PBE run on cubic diamond (C), (111) surface, 12.4-Å-thick slab passivated with hydrogen finished: electron affinity χ = 0.8 eV
PBE run on ordered Al0.5In0.5P in P-4m2 finished: volume = 23 Å³ per atom
r2SCAN run on Al2NP in R-3m, neutral vacancy on the Al sublattice, calculated in a cell of 28 atoms finished: average outward displacement of the defect's nearest neighbors = -0.011 Å, largest displacement of a host atom = 0.617 Å
r2SCAN run on In2GaAlP4 in Cm finished: volume = 23 Å³ per atom